Si4O5N2 with an amorphous structure, reaction Si-O + H2 → Si-H + H-O of one molecule with one Si-O bond, 3-bond average, typical sites / PBE0-D3(BJ) on r2SCAN+rVV10 geometries (remark: barely checked against measurements; a learned potential made the glass; probably about 0.2 eV too low, to judge by coupled cluster on molecules; at some sites the attacked bond doesn't fully break) / TS energy (relative to the isolated molecule and bare glass): 2.57 eV / activation energy Ea from the lowest-energy pre-reaction state at the bond: 2.62 eV
amorphous In-Ga-Zn oxide (In:Ga:Zn = 3:2:1), In atom (bonded to 6 O; 3.61 Å from the defect) at an O vacancy holding one H (charge -1; as H on metal; the missing O was bonded to 1 In, 1 Ga and 1 Zn; nearest metals In at 1.9 Å, Ga at 2.0 Å, Zn at 2.4 Å, In at 2.5 Å and Ga at 3.0 Å) / r2SCAN meta-GGA (remark: such values missed their lab check, which had only other elements; a learned potential made the glass; it may ionize in a larger cell; metals trap two of the electrons, and in HSE06 such forms are almost never as stable as charge +1; includes a lasting rearrangement of the glass) / ¹¹⁵In quadrupolar coupling constant C_Q: 159 MHz / quadrupolar asymmetry: 0.38
the aqueous cleavage of the Si-Si bond of SiH-Si at a corner of a ten-atom cage cut from silicon and capped with H, as on a (111) face (a cluster model of silicon) by HF with H3O⁺, 3 further explicit waters, etchant at 1 mol/L, its parts already together, direct path with no adduct / r2SCAN-D4/SMD//B3LYP-D4 (remark: this method missed its lab check) / Gibbs energy change ΔG for forming the prereaction complex from the separated reactants at 25 °C: 32.9 kJ/mol / free energy of activation (ΔG‡) measured from the separate reactants for Si-Si bond rupture accompanied by Si-F bond formation and 3 hydrogen transfers at 25 °C: 158.4 kJ/mol / Gibbs free energy of the product complex relative to the separated reactants at 25 °C: -8.8 kJ/mol
interstitial Zn in amorphous SnO2, in charge state +2, EF = (E_VBM + E_CBM)/2, averaged over the most favourable site per cell / PBEsol on r2SCAN geometries (remark: not checked against measurements; a learned potential made the glass) / solution energy relative to bulk Zn: -3.71 eV / solution energy referenced to the isolated Zn atom: -5.29 eV
the reaction Rh(EtCp)(chd)* → Rh(chd)* + (EtCp)* on Rh(111) precovered with 7.6 O per nm², 1.57 nm² cell, chd: 1,3-cyclohexadiene / r2SCAN+rVV10//rev-vdW-DF2 (remark: the same calculation in rev-vdW-DF2 missed its lab check on clean surfaces' barriers; the layer has a lower arrangement that the search missed; counts from the reactant's rearranged layer; the top may be too high, as its layer is in a higher form than the reactant's; the search may have missed a lower arrangement of the layer; the clean surface's value is doubtful; DFT didn't follow the whole path; the slab's lower magnetic state isn't used; it binds differently on the clean surface) / TS energy shift, covered minus clean surface, gas-referenced: 1.29 eV
beta-Ga2O3 (C2/m), W on Ga's site, charge 0, spin 3/2, on the Ga site with 6 O at a mean 2.00 Å, about Cs symmetry, nucleus: Ga with 6 O at 1.92 to 2.08 Å, 3.1 Å from the atom with the most spin, mean of 2 alike / r2SCAN on HSE06 geometries / nuclear quadrupole coupling constant (NQCC) of gallium-69: -7.41 MHz / Voronoi spin population of the atom: 0.015 electrons
θ-CuAl2 (112)[1-10] STGB containing Sn substituted for Cu, segregant areal density 1.21 nm^-2 / r2SCAN meta-GGA (remark: may include another fault beside the boundary; a lower structure may exist) / minimum Sn-Cu internuclear distance: 2.59 Å / minimum Sn-Al internuclear distance: 2.70 Å / expansion normal to the boundary relative to the clean boundary: 0.18 Å
isolated Co adatom at the A step of stepped Pd(111) (square microfacet) / transition-state theory on PBEsol (remark: the same calculation in r2SCAN+rVV10 missed its lab check on barriers; the adatom is metastable, as it's lower once it enters or rearranges the surface; the prefactor is assumed, and may be tenfold off) / step-edge exchange rate per path for adatom descent at 25 °C: 7e+09 s⁻¹ / step-edge exchange rate per path for adatom descent at 100 °C: 2.4e+10 s⁻¹ / step-edge exchange rate per path for adatom descent at 250 °C: 9.5e+10 s⁻¹